Crystal  Space group  System  Theory  Calculated band gap [eV]  measured
RuNiGe2  Pmc2_1, no. 26  -  GGA-PBEsol  0.00  -
SnCdO2  Cm, no. 8  biaxially strained by -1% in the (010) plane  r2SCAN+rVV10  0.38  -
zinc-blende SnGe  -  biaxially strained by +1.5% in the (001) plane  RPBE  0.00  -
NaScPBr  R3m, no. 160  -  HSE  3.05  -
Hf2CS  P6_3/mmc, no. 194  fixed Ti2CS cell  GGA-PBEsol  0.00  -
baddeleyite-type TiO2  -  external pressure of 7.5 GPa  HSE  3.64  TiO2 (anatase, I41/amd) at ambient pressure: band gap = 3.23 eV
Li4GeCO6  C2, no. 5  -  r2SCAN+rVV10  5.01  -
BeGeCTe  I2_12_12_1, no. 24  +3% (010) biaxial strain, out-of-plane dimension fixed  GGA-PBEsol  0.00  -